Calculated properties

At the RPBE level, iridium (111) (remark: on (111)) shows a barrier to splitting gaseous CO2 in RPBE of 1.227 eV, an energy of CO2's fragments side by side in RPBE of -0.11 eV and a transition-state energy for splitting CO2 in RPBE of 1.23 eV.